Calculated properties

According to TPSS, TaWSSe$_{3}$ [#6] (under uniaxial strain of +3% in the [100] direction) has a calculated band gap of 0.00 eV.
According to r2SCAN meta-GGA, NbWS2Se2 [P-6m2] (at 1.5 GPa) has a density of states within about 0.2 eV of the Fermi level of 0.435 states/eV per atom.
According to DFT (PBEsol), tantalum hafnium nitride (Ta$_{5}$HfN$_{6}$) [#189] has a calculated band gap of 0.00 eV.
According to DFT (PBE), ordered Ge$_{0.2}$Si$_{0.8}$C [#8] ((100) in-plane biaxial strain of +1.5%) has a calculated band gap of 0.00 eV.
According to DFT (PBE), MgHgAsBr [P3m1] has a volume of 31.8 Å³ per atom.
According to rVV10, AlB$_{3}$N$_{4}$ [#38] has a mean electron effective mass of 0.92 electron masses.
At the GFN1-xTB (tight binding) level, GaAl3P2As2 [Pm] (+2% biaxial strain in the (001) plane) shows a volume of 22.4 Å³ per atom.
At the DFT (PBEsol) level, Nb$_{6}$CP$_{5}$ [#10] shows a density of states within about 0.4 eV of the Fermi level of 0.579 states/eV per atom.
At the optB88-vdW level, MoSTe [R3m] (remark: without LO-TO splitting) shows a highest zone-center phonon frequency of 394 cm⁻¹.
According to DFT (PBEsol), PbSb2O6-type SrSb2O6 [P-31m] (-2% uniaxial strain along [0001]) has a mean transverse strain of 0.329 %.
At the DFT (PBE) level, TiCoNiSi6 [P3m1] (at 5 GPa) shows a lattice constant a of 3.650 Å, a lattice constant c of 10.75 Å, a density of 4.473 g/cm³, a mean distance to the nearest neighbour of 2.315 Å, a shortest distance from Ti to its first shell of neighbours of 2.577 Å and a longest distance from Ti to its first shell of neighbours of 2.809 Å.
According to DFT (PBEsol), NiCu$_{2}$Zn intermetallic [#123] (at 4.5 gigapascals) has a resistivity times mean free path, ρλ (in the basal plane) of 9.289 10⁻¹⁶ Ω m² and a resistivity times mean free path, ρλ (along c) of 17.99 10⁻¹⁶ Ω m².